Simulation summary

DFT-r2SCAN gives a-In-Al-Zn-O (In:Al:Zn = 3:1:2) containing an H_i defect (18 sampled electron trap sites, E_F at the CBM) (remark: a learned potential made the glass; not checked against measurements) a sites stable in the +1 charge state, as a share of all sites of 100 %.